Crystal; Space group; Case; Theory; Remark; Result
SrTeH6; C2/m; -; r2SCAN; -; ω_max(Γ) of the simulation cell 1641 cm⁻¹
Al3P2As; P-4m2; neutral Al vacancy (site 4 of 4), 48-atom cell; DD-r2SCANH; -; "calculated largest gap near EF 0.727 eV; calculated HOMO-LUMO gap 0.000 eV"
Zn3SSeTe; Imm2, no. 44; -; HSE06@PBE; -; calculated direct band gap 1.986 eV
ordered Mg0.25Cd0.75Se0.5Te0.5; P3m1, no. 156; substitutional arsenic impurity at the selenium site (As_Se) (site 1 of 4), substitution level 1/12; HSE06; -; "calculated largest gap near EF 1.356 eV; calculated HOMO-LUMO gap 0.000 eV"
Ti2Ni3Si4; Cmce, no. 64; (110) face, film 9.4 angstroms in thickness; WC; -; E_vac − EF 4.48 eV
ordered Al0.5Ga0.5SI; Pc, no. 7; -; r2SCAN+D3(BJ); -; formation energy -1.01 eV atom⁻¹
La2Ni2In; P4/mbm, no. 127; (100) face, film 11.3 angstroms in thickness; LDA; -; E_vac − EF 2.93 eV
Ta3MoN4; P2/m; (110) surface, 5.0 Å film; HSE06; -; E_vac − EF 4.63 eV
HfNbWC3; P3m1, no. 156; (11-20) face, film 7.9 angstroms in thickness; r2SCAN+D3(BJ); -; near-Fermi-level density of states (DOS, window half-width ≈ 0.2 eV) 0.322 states/eV per atom
Sc3PdAg3O8; C2/m, no. 12; neutral scandium vacancy (V_Sc) (site 2 of 2), 30 atoms per supercell; PBEsol; doubtful: the cell isn't fully relaxed; "net magnetic moment of the simulation cell (spin only) 1.411 μB; largest single-site spin moment (m_max) 0.471 μB"
SnSiGe2; P3m1; neutral Si-on-Ge antisite (site 4 of 4), 32-atom cell, from the pure elements; PBEsol; -; defect formation enthalpy ΔHf 0.08 eV
VCu2; P6/mmm, no. 191; (10-11) face, film 10.0 angstroms in thickness; HSE06; doubtful: it includes the strain energy of another functional's geometry; surface formation energy 1.78 J/m^2
Au3CuSn4; P-3m1, no. 164; neutral gold vacancy (V_Au) (site 3 of 4), relative to the pure elements, supercell of 48 atoms; PBEsol; -; defect formation enthalpy ΔHf 0.82 eV
Ta4Al5; I4/mmm, no. 139; -; r2SCAN; -; "unit-cell edge length a 8.823 angstrom; unit-cell parameter c 3.776 angstrom; D_calc 9.703 g/cm3; mean nearest-neighbour distance 2.752 angstrom; closest atom–atom distance 2.738 angstrom"
Mg2Au2Ag3; C2/m; (100) surface, 13.2 Å film; LDA; -; E_vac − EF 3.49 eV
ordered AlP0.75As0.25; P3m1, no. 156; (11-20) face, film 7.8 angstroms in thickness; r2SCAN; -; surface formation energy 0.88 J/m^2
Be2Ru; P63/mmc; -; HSE06; -; near-Fermi-level density of states (DOS, window half-width ≈ 0.4 eV) 0.469 states/eV per atom
Ta3WN4; C2, no. 5; -; r2SCAN; -; "mean W–neighbor distance (6 nearest neighbors) 2.220 angstrom; mean Ta–neighbor distance (6 nearest neighbors) 2.217 angstrom"
V2Pt3; I4/mmm; Ir substituting for Pt (next to 8 Pt and 4 V), 1 in 15; optB88-vdW; doubtful: it includes the strain energy of another functional's geometry; energy of substitution 0.21 eV
CoCrFeO4; Imma; Ni substituting for Fe, 1 in 4; r2SCAN; not the ground state; "near-Fermi-level density of states (DOS, window half-width ≈ 0.4 eV) 0.387 states/eV per atom; DOS spin polarization near EF 9.05 %; net magnetic moment of the simulation cell (spin only) 40.34 μB; largest single-site spin moment (m_max) 3.872 μB"
2H-AgAlO2; -; (10-10) face, film 10.0 angstroms in thickness; SG4; doubtful: it includes the strain energy of another functional's geometry; surface formation energy 0.98 J/m^2
WSe3; Cmcm; -; LDA; doubtful: it includes the strain energy of another functional's geometry; formation energy 0.04 eV atom⁻¹
FeCN2; P63/mmc; (11-20) surface, 6.1 Å film; HSE06; "not the ground state; doubtful"; electron affinity χ 3.69 eV
AuSnSb; P3m1, no. 156; neutral antisite tin on the gold sublattice (Sn_Au), 27 atoms per supercell; OFR2; -; near-Fermi-level density of states (DOS, window half-width ≈ 0.4 eV) 0.515 states/eV per atom